Computed values

* CaHfAs2 in R-3m: rev-vdW-DF2 bulk modulus 75 GPa